Simulation summary

crystal; symmetry; system; method; result
Zn2BeTe3(010); Cc, monoclinic; slab: large; the study of adsorption in HSE06 (starting from r2SCAN+rVV10's structures); CO adsorption energy (HSE06) -0.66 eV
TaZn2Ga; P4/mmm, tetragonal; -; r2SCAN; "calculated density 10.67 g/cm3; energy above the lowest-energy combination of other phases -4 meV/atom; atomization energy per atom 3.62 eV atom⁻¹; Fermi-level density of states 0.18 per eV per atom"